r²SCAN+rVV10 run on α-In2Se3-type monolayer of AlInSeTe2 with Te-Al-Se-In-Te stacking from the bottom, fixed-lattice homogeneous reversal starting from fourfold metal below and sixfold above, s the path length over all atoms, polar form whose fourfold metal lies below (remark: not checked against measurements) finished: electrostatic potential step at s = 2.42 Å (vacuum above minus below) = -0.04 V, electrostatic potential step at s = 2.78 Å (vacuum above minus below) = 0.21 V, electrostatic potential step at s = 3.13 Å (vacuum above minus below) = 0.52 V, electrostatic potential step at s = 3.42 Å (vacuum above minus below) = 0.83 V, electrostatic potential step at s = 3.88 Å (vacuum above minus below) = 1.16 V, electrostatic potential step at s = 4.24 Å (vacuum above minus below) = 1.29 V